| formula | symmetry | system | functional | electron effective mass [m_e] |
|---|---|---|---|---|
| potassium lanthanum titanium oxide KLaTi2O6 | Fm-3m | - | LDA+U | 0.61 |
| calcium zinc oxide Ca4ZnO5 | I4/mmm | - | DFT (PBEsol) | 0.45 |
| wolframite-type ZnWO4 | - | +1% biaxial strain in the (001) plane | DFT (PBEsol) | 1.19 |
| Sn2OF5 | C2/m | - | DFT-LDA | 0.49 |